Calculated properties

We ran HSE06 hybrid DFT on the As-Si pair (AsGe–SiGe) in rutile germanium oxide in P4₂/mnm (charge 0, spin 1/2, about C2v symmetry, nucleus: Ge with 6 O at 1.87 to 1.92 Å, 2.93 Å from the atom with the most spin) (remark: this charge is never the stable one; the sign means little, as η is near 1) and found that its CQ(⁷³Ge) is 17.9 MHz and its quadrupolar asymmetry parameter ηQ is 0.95.